{"formula": "monoclinic KLiCdS2", "sg": "P2/c", "xc": "LMBJ", "remark": "doubtful", "hole effective mass (harmonic mean over directions) [m₀]": 1.371}
{"formula": "monoclinic HgTlInSnI4", "sg": "Cm", "xc": "PBEsol", "hole effective mass (harmonic mean over directions) [m₀]": 0.276, "G_H [GPa]": 7.62, "Hill Young's modulus E_H [GPa]": 20.02, "maximum phonon frequency at Γ (simulation cell) [1/cm]": 109.7, "formation energy referenced to the C2/m phases of HgTl2SnI4 and HgIn2SnI4 [meV/atom]": 0.442, "Poisson's ratio from the Hill-averaged bulk and shear moduli": 0.314}
{"formula": "tetragonal BiSbO4 (bismuth antimonate)", "sg": "I4_1/a", "xc": "PBEsol", "hole effective mass (harmonic mean over directions) [m₀]": 1.476}
{"formula": "cubic MgZn3Se4", "sg": "P-43m", "xc": "GLLB-SC", "hole effective mass (harmonic mean over directions) [m₀]": 0.345}
{"formula": "AuAlS2", "sg": "C2/c", "xc": "PBEsol", "hole effective mass (harmonic mean over directions) [m₀]": 0.409, "G_H [GPa]": 37.70, "Hill Young's modulus E_H [GPa]": 98.32, "Poisson's ratio from the Hill-averaged bulk and shear moduli": 0.304, "polycrystalline longitudinal sound velocity [km s⁻¹]": 4.559}
{"formula": "triclinic Cu2InAlTeSe3", "sg": "P1", "xc": "HLE17", "hole effective mass (harmonic mean over directions) [m₀]": 0.388}
{"formula": "orthorhombic SrCaO2", "sg": "Pnma", "xc": "r2SCAN+D3(BJ)-ATM", "hole effective mass (harmonic mean over directions) [m₀]": 1.383}
{"formula": "hexagonal KRbS", "sg": "P6_3/mmc", "xc": "MN15-L", "hole effective mass (harmonic mean over directions) [m₀]": 0.875}
{"formula": "AlGaS3", "sg": "Cc", "xc": "r2SCAN+D3(BJ)-ATM", "hole effective mass (harmonic mean over directions) [m₀]": 1.508}
{"formula": "NaLaLi2Cl6", "sg": "R3", "xc": "r2SCAN", "remark": "doubtful", "hole effective mass (harmonic mean over directions) [m₀]": 1.962}
{"formula": "hexagonal Sr3BAsO3", "sg": "P6_3/mmc", "xc": "SOGGA", "remark": "doubtful", "hole effective mass (harmonic mean over directions) [m₀]": 1.089}
{"formula": "rhombohedral Cd3Zn2SSe4", "sg": "R3m", "xc": "LDA+U", "hole effective mass (harmonic mean over directions) [m₀]": 0.250}
{"formula": "hexagonal NaLiO2", "sg": "P6_3/mmc", "xc": "LDA", "hole effective mass (harmonic mean over directions) [m₀]": 1.357, "G_H [GPa]": 46.11, "Hill Young's modulus E_H [GPa]": 115.0, "elastic stiffness constant C11 [GPa]": 145.3, "elastic stiffness constant C12 [GPa]": 47.04}
{"formula": "Mg2BeO3", "sg": "Cc", "xc": "r2SCAN+D3(BJ)-ATM", "remark": "doubtful", "hole effective mass (harmonic mean over directions) [m₀]": 1.216}
{"formula": "hexagonal YGaAlN3", "sg": "P6_3mc", "xc": "PBEsol", "hole effective mass (harmonic mean over directions) [m₀]": 1.176, "G_H [GPa]": 37.41, "Hill Young's modulus E_H [GPa]": 103.6, "elastic stiffness constant C11 [GPa]": 235.9, "elastic stiffness constant C12 [GPa]": 94.42}
{"formula": "Cu2Al2S2TeSe", "sg": "P1", "xc": "LDA", "hole effective mass (harmonic mean over directions) [m₀]": 0.388, "formation energy referenced to the Cc phases of CuAlSTe and CuAlSSe [meV/atom]": 8.365}
{"formula": "NaLiS2", "sg": "P-6m2", "xc": "PBEsol", "remark": "doubtful: the gap is so narrow that the bands may be inverted", "hole effective mass (harmonic mean over directions) [m₀]": 0.848}
{"formula": "In2PbI5Cl", "sg": "P1", "xc": "r2SCAN", "remark": "doubtful", "hole effective mass (harmonic mean over directions) [m₀]": 1.854}
{"formula": "InAlBAs3", "sg": "Pmn21", "xc": "LDA", "remark": "doubtful: the gap is so narrow that the bands may be inverted", "hole effective mass (harmonic mean over directions) [m₀]": 0.147}
{"formula": "monoclinic Ba3SrBi2In2S10", "sg": "Cm", "xc": "PBEsol", "hole effective mass (harmonic mean over directions) [m₀]": 0.754, "G_H [GPa]": 22.79, "Hill Young's modulus E_H [GPa]": 58.36, "maximum phonon frequency at Γ (simulation cell) [1/cm]": 336.8, "formation energy referenced to the Cmc21 phases of Ba2BiInS5 and Sr2BiInS5 [meV/atom]": 0.406, "Poisson's ratio from the Hill-averaged bulk and shear moduli": 0.280}
{"formula": "orthorhombic SrCaMgAs2", "sg": "Cmc2_1", "xc": "PBEsol", "hole effective mass (harmonic mean over directions) [m₀]": 0.283, "G_H [GPa]": 28.91, "Hill Young's modulus E_H [GPa]": 70.89, "maximum phonon frequency at Γ (simulation cell) [1/cm]": 298.3, "Poisson's ratio from the Hill-averaged bulk and shear moduli": 0.226, "polycrystalline longitudinal sound velocity [km s⁻¹]": 4.591}
{"formula": "monoclinic NaCu3O2", "sg": "P2", "xc": "HSE06", "remark": "doubtful", "hole effective mass (harmonic mean over directions) [m₀]": 1.123}
{"formula": "tetragonal BaSe3 (barium triselenide)", "sg": "P4/mbm", "xc": "PBEsol", "hole effective mass (harmonic mean over directions) [m₀]": 0.560, "G_H [GPa]": 29.87, "Hill Young's modulus E_H [GPa]": 74.14, "relative energy E_rel (reference: P-421m structure) [meV/atom]": 37.41, "Poisson's ratio from the Hill-averaged bulk and shear moduli": 0.241}
{"formula": "trigonal Ga2BP3", "sg": "P3m1", "xc": "TASK", "hole effective mass (harmonic mean over directions) [m₀]": 0.244}
{"formula": "Ga2Al3P3As2", "sg": "Imm2", "xc": "PBEsol", "hole effective mass (harmonic mean over directions) [m₀]": 0.245, "G_H [GPa]": 45.32, "Hill Young's modulus E_H [GPa]": 114.3, "Poisson's ratio from the Hill-averaged bulk and shear moduli": 0.261, "empirically estimated Vickers hardness [GPa]": 6.844}
{"formula": "KNaTl2I4", "sg": "P2/m", "xc": "mBEEF", "hole effective mass (harmonic mean over directions) [m₀]": 0.882}
{"formula": "triclinic Ca3PbGa4O10", "sg": "P1", "xc": "r2SCAN", "hole effective mass (harmonic mean over directions) [m₀]": 1.385, "G_H [GPa]": 60.96, "Hill Young's modulus E_H [GPa]": 159.6, "maximum phonon frequency at Γ (simulation cell) [1/cm]": 729.1, "Poisson's ratio from the Hill-averaged bulk and shear moduli": 0.309, "polycrystalline longitudinal sound velocity [km s⁻¹]": 6.236}
{"formula": "rhombohedral Sc2Bi3Sb3S12", "sg": "R3", "xc": "r2SCAN", "hole effective mass (harmonic mean over directions) [m₀]": 1.128, "maximum phonon frequency at Γ (simulation cell) [1/cm]": 365.0, "formation energy referenced to the R-3 phases of ScBi3S6 and ScSb3S6 [meV/atom]": 2.123}
{"formula": "triclinic CdGa2S3Se", "sg": "P1", "xc": "r2SCAN+rVV10", "hole effective mass (harmonic mean over directions) [m₀]": 0.510}
{"formula": "AgCd2InS4", "sg": "I-42m", "xc": "r2SCAN+rVV10", "hole effective mass (harmonic mean over directions) [m₀]": 0.375}
{"formula": "Ba2Ga4SeS3Te4", "sg": "Pm", "xc": "PBEsol+D3(BJ)", "hole effective mass (harmonic mean over directions) [m₀]": 0.648}
{"formula": "Ba2RuGaO6", "sg": "Fm-3m", "xc": "v2-sregTM", "remark": "not the ground state; doubtful", "hole effective mass (harmonic mean over directions) [m₀]": 2.202}